Computed values

amorphous InGaZnO4 of low density (5.24 g/cm³), O atom (of a hydroxyl; neighbours Zn at 1.95 Å (which has 4 O), Zn at 2.07 Å (4 O), In at 2.35 Å (6 O); H at 0.969 Å; 0.97 Å from the defect) at interstitial H (charge +1; as a hydroxyl; nearest metals Zn at 2.4 Å, Zn at 2.5 Å, In at 2.7 Å, Ga at 3.5 Å and In at 3.6 Å); LAK with a full core hole on r2SCAN geometries (remark: such values missed their lab check; a learned potential made the glass); ΔE_onset (O K-edge XAS, relative to the same atom without the defect): 1.68 eV; O K-edge absorption centroid shift relative to the same atom without the defect: 0.53 eV
amorphous In-Ga-Zn oxide (In:Ga:Zn = 5:1:6), O atom (neighbours Ga at 1.87 Å (which has 4 O), Zn at 2.01 Å (4 O), In at 2.09 Å (5 O); 2.37 Å from the defect) at an O vacancy (charge +2; the missing O was bonded to 2 In and 1 Zn; nearest metals Zn at 2.1 Å, In at 2.4 Å, In at 2.4 Å, Zn at 3.0 Å and In at 3.3 Å); r2SCAN with a full core hole (remark: such values missed their lab check; a learned potential made the glass; includes a lasting rearrangement of the glass); ΔE_onset (O K-edge XAS, relative to the same atom without the defect): -0.47 eV; O K-edge absorption centroid shift relative to the same atom without the defect: -0.14 eV